{"compound": "CsKPdBr4", "space_group": "I-4m2", "method": "r2SCAN", "formation energy per atom [eV/atom]": -1.5}